Simulation summary

1. breakdown of CHCHCC already adsorbed on molybdenum (321) into C$_2$H$_2$* and C2*: harmonic transition-state theory on RPBE//rev-vdW-DF2 log10 k$_{fwd}$ (s⁻¹) at 200 °C 3.5, log10 k$_{fwd}$ (s⁻¹) at 300 °C 5.2, log10 k$_{fwd}$ (s⁻¹) at 400 °C 6.3, base-10 logarithm of the per-site reverse rate constant in s⁻¹ at 300 °C and unit coverages -0.9
2. reaction Ru(dmbd)* → Ru(CH3C(CH)C(CH2)CH3)* + H* on Ru(10-11), dmbd: 2,3-dimethylbutadiene: harmonic transition-state theory on optB88-vdW//rev-vdW-DF2 (remark: the same calculation in rev-vdW-DF2 missed its lab check on barriers) log10 k$_{fwd}$ (s⁻¹) at 200 °C 8.1, log10 k$_{fwd}$ (s⁻¹) at 300 °C 8.9, log10 k$_{fwd}$ (s⁻¹) at 400 °C 9.5, base-10 logarithm of the per-site reverse rate constant in s⁻¹ at 300 °C and unit coverages 5.9
3. C$_2$H$_4$* + O* → CH$_2$CH* + OH* step on the (211) surface of Ir: harmonic transition-state theory on optB88-vdW//rev-vdW-DF2 (remark: the same calculation in rev-vdW-DF2 missed its lab check on barriers) common logarithm of the rate constant of the forward reaction in s⁻¹ per site, at 200 °C and unit coverages -4.6, common logarithm of the rate constant of the forward reaction in s⁻¹ per site, at 300 °C and unit coverages -1.5, common logarithm of the rate constant of the forward reaction in s⁻¹ per site, at 400 °C and unit coverages 0.7, base-10 logarithm of the per-site reverse rate constant in s⁻¹ at 300 °C and unit coverages -1.8
4. breakdown of Al(CH$_3$)$_3$F already adsorbed on rhodium (111) into Al(CH$_3$)$_2$F* and CH$_3$*: harmonic transition-state theory on r2SCAN+rVV10//rev-vdW-DF2 (remark: the same calculation in rev-vdW-DF2 missed its lab check on barriers; a bond is so stretched that an adsorbate may be little more than its pieces; a pose with a barely broken bond is lower; the path may not begin at the reactant's pose; DFT didn't follow the whole path; the slab's lower magnetic state isn't used) log10 k$_{fwd}$ (s⁻¹) at 200 °C 11.6, log10 k$_{fwd}$ (s⁻¹) at 300 °C 11.6, log10 k$_{fwd}$ (s⁻¹) at 400 °C 11.5